Computed values

Calculations on hexagonal ordered Ga0.875Al0.125 in P-6m2, #187 with MS0 (remark: doubtful: it includes the strain energy of another functional's geometry) yield a formation energy of 0.0 eV per atom.